r²SCAN run on Cl diffusion along the coincidence interface of Mo(001) with TiN(001), matched at 8:9 surface cells, rotated by 45°, TiN strained by -0.7% and -0.7% (remark: this method missed its lab check; an idealized interface) finished: migration barrier of the pair of substitutional Cl and a vacancy on Mo sites (along [010]) = 2.20 eV, migration barrier of the pair of substitutional Cl and a vacancy on Mo sites (along [-100]) = 2.20 eV, migration barrier of the Cl interstitial or interstitialcy (along [010]) = 2.15 eV, migration barrier of the Cl interstitial or interstitialcy (along [-100]) = 2.15 eV